Simulation summary

r²SCAN+rVV10 shifted to the HSE06 gap run on C16H18FN (C2) finished: refractive index at 589 nm at 44° to the c axis = 1.74, refractive index for 589 nm light polarised at an angle of 35° to the a-axis = 1.76, refractive index along the b axis at 589 nm = 2.06
r²SCAN shifted to the HSE06 gap run on perovskite strontium tantalum oxynitride finished: ordinary index n_o at 589 nm (E ⊥ c) = 2.48, index of refraction along c at a wavelength of 589 nm = 3.42
r²SCAN+rVV10 shifted to the HSE06 gap run on RhOF (Pmmn) finished: refractive index at 589 nm for light polarized along a = 2.58, refractive index along the b axis at 589 nm = 6.03, index of refraction along c at a wavelength of 589 nm = 2.19
r²SCAN+rVV10 shifted to the HSE06 gap run on CsFeP2S7 (C2) finished: RI at 589 nm (close to the ab-plane normal) = 2.29, refractive index along the b axis at 589 nm = 2.59, refractive index for 589 nm light polarised at an angle of 7° to the a-axis = 2.69
r²SCAN shifted to the HSE06 gap run on Rb3BaMg2H9 (P-3m1) finished: ordinary index n_o at 589 nm (E ⊥ c) = 1.82, index of refraction along c at a wavelength of 589 nm = 1.84
r²SCAN+U+rVV10 shifted to the HSE06 gap run on MnH2Cl2 (C2/m) finished: refractive index at 589 nm at 7° to the c axis = 1.64, refractive index along the b axis at 589 nm = 1.68, refractive index n for 589 nm light polarised nearly normal to the b–c plane = 1.71
r²SCAN+U shifted to the HSE06 gap run on LiAc4Ti3O12 (P-1) finished: refractive index for 589 nm light polarised at an angle of 39° to the b-axis = 1.96, refractive index at 589 nm at 6° to the c axis = 2.52, refractive index for 589 nm light polarised at an angle of 40° to the a-axis = 2.85
r²SCAN+U shifted to the HSE06 gap run on CuV6O15 (P1) finished: refractive index for 589 nm light polarised at an angle of 5° to the a-axis = 2.23, refractive index for 589 nm light polarised at an angle of 34° to the b-axis = 2.56, refractive index at 589 nm at 50° to the c axis = 3.28